First-principles data

Within HSE06+D3, a 2D form of Hf4ZrS8Te2 (#12) (1L nanosheet) is found to have an ionization potential of 5.50 eV.
Within DFT (PBEsol), the (010) surface of Li3SbO4 (lithium orthoantimonate) (#13) (12.2 Å thin film) is found to have an ionization potential of 6.19 eV.
Within HLE17, a germanium substitutional on arsenic (site 2 of 2) in a sheet of As2O3 (arsenic trioxide) (1 in every 8 substituted) (remark: doubtful) is found to have an ionization potential of 7.51 eV.
A (010)-oriented film of IrAsTe (~12 Å thick, outermost Te replaced by S) was studied in optB88-vdW, where its ionization potential equals 5.62 eV.
The (010) surface of ordered Mg0.25Zn0.75S (#8) (3.8 Å thin film) was studied in HISS, where its ionization potential equals 7.48 eV.
The (100) surface of Ag2GeSSe2 (Cmc21) (12.1 Å film) was studied in DFT-LDA, where its ionization potential equals 5.61 eV.
Within r2SCAN meta-GGA, the (001) surface of KInS (Cmcm) (15.0 Å film) is found to have an ionization potential of 3.73 eV.
The (100) surface of Rb2MgCl2Br2 (#139) (12.5 Å thin film) was studied in HSE06 hybrid DFT, where its ionization potential equals 6.53 eV.
The (001) surface of Y2OS2 (#14) (6.7 Å thin film) was studied in HSE03, where its ionization potential equals 6.51 eV.
Within DFT-LDA, the (010) surface of Pb2SnS3 (#44) (8.8 Å thin film) is found to have an ionization potential of 3.99 eV.
The (010) surface of SnGeBi2Se5 (#8) (8.7 Å thin film) was studied in SCAN+rVV10, where its ionization potential equals 4.90 eV.
A (010) film of MgHgS2 (about 9 Å thick (on the ordered crystal's own axes)) was studied in r2SCAN meta-GGA, where its ionization potential equals 6.17 eV.
Within TM, the (100) surface of Na2HgSnSe4 (#82) (16.8 Å thin film) is found to have an ionization potential of 5.65 eV.
Within r2SCAN meta-GGA, the (10-10) surface of Ag3AuSe2 (#155) (6.3 Å thin film) is found to have an ionization potential of 5.75 eV.
A 2D form of SiSTe (#14) (1L nanosheet) was studied in TASK, where its ionization potential equals 5.97 eV.
Within optPBE-vdW, the (001) surface of BaCaSn (Pnma) (19.1 Å film) is found to have an ionization potential of 2.64 eV.
Within DFT-LDA, the (010) surface of Rb2Li2PbO4 (C2/m) (6.9 Å film) is found to have an ionization potential of 4.31 eV.
A (11-20)-oriented film of Rb2K2BeAs2 (thickness ≈ 8 Å, indices referred to the ordered cell, Fe substituted for the outermost Be) was studied in r2SCAN meta-GGA, where its ionization potential equals 2.64 eV.
Within DFT-LDA, the (100) surface of Rb4IrO4 (#87) (16.3 Å thin film) (remark: not the ground state) is found to have an ionization potential of 1.06 eV.
Within DFT-LDA, the (010) surface of GaAl2PSb2 (Cm) (6.3 Å film) is found to have an ionization potential of 5.16 eV.
Within HSE06 hybrid DFT, the (110) surface of GeSiC (I41md) (14.2 Å film) is found to have an ionization potential of 5.32 eV.
Within HSE06 hybrid DFT, the (101) surface of AuAlS2 (P42/m) (12.5 Å film) is found to have an ionization potential of 6.97 eV.
The (100) surface of KNaNbOF5 (#129) (6.0 Å thin film) was studied in HSE06 hybrid DFT, where its ionization potential equals 9.36 eV.
Within r2SCAN+D4, the (010) surface of Cd4HgS3Te2 (#8) (4.3 Å thin film) is found to have an ionization potential of 5.83 eV.
The (001) surface of GeSiO4 (P21/c) (4.7 Å film) was studied in r2SCAN meta-GGA, where its ionization potential equals 8.51 eV.
The (010) surface of BaCu2Sb2Se6 (#2) (13.6 Å thin film) was studied in DFT (PBEsol), where its ionization potential equals 5.34 eV.
Within MS1, the (11-20) surface of CaZrO3 (calcium zirconate) (#161) (11.3 Å thin film) is found to have an ionization potential of 5.96 eV.
Within DFT (PBEsol), the (11-20) surface of CaIn2Ge2 (P-3m1) (4.4 Å film) is found to have an ionization potential of 4.37 eV.
The (100) surface of Cs2CuAuBr6 (#139) (7.5 Å thin film) was studied in HISS+SOC, where its ionization potential equals 7.12 eV.
The (101) surface of K2SCl4Br2 (I4/m) (22.7 Å film) was studied in DFT (PBEsol), where its ionization potential equals 6.21 eV.
Within DFT (PBEsol), the (100) surface of Rb2PBr5 (#107) (7.7 Å thin film) is found to have an ionization potential of 5.90 eV.
Within HSEsol, the (100) surface of Pb2HfRuO6 (#87) (8.5 Å thin film) is found to have an ionization potential of 5.70 eV.